Computed values

- Zn on Ta's site in amorphous Ru50Ta50, mean over sites: RPBE on r2SCAN geometries (remark: the same calculation in r2SCAN missed its lab check; a learned potential made the glass; only 2 sites gave a value; sites were chosen for an easy hop of the host's atom) difference in vacancy-mediated diffusion activation energy from Ta self-diffusion, taken as barrier difference less vacancy binding energy -0.60 eV
- Sb at an Ta site in a-Ta4N5, mean over sites: PBEsol on r2SCAN geometries (remark: not checked against measurements; a learned potential made the glass; some hops differ from the host atom's; other atoms move most in some hops; some hops don't start from their lowest state; sites were chosen for an easy hop of the host's atom) difference in vacancy-mediated diffusion activation energy from Ta self-diffusion, taken as barrier difference less vacancy binding energy -0.43 eV
- Pt at an Ta site in a-Ir45Ta55, mean over sites: r2SCAN meta-GGA (remark: this method missed its lab check; a learned potential made the glass; only 2 sites gave a value; sites were chosen for an easy hop of the host's atom) difference in vacancy-mediated diffusion activation energy from Ta self-diffusion, taken as barrier difference less vacancy binding energy 0.31 eV